First-principles data

We ran TASK on V_O defect in the interface region of a-SiO2 on a-InGaZnO4 (1.3 Å into the amorphous InGaZnO4 from interface 1, at a site bonded to 1 Ga + 2 In) (remark: one site in one model; a metastable level in HSE06; not converged with the cell's size; the same calculation in HSE06 missed its lab check) and found that its Fermi level above the amorphous InGaZnO4 VBM at which charge states +1 and 0 have equal formation energy is 1.47 eV.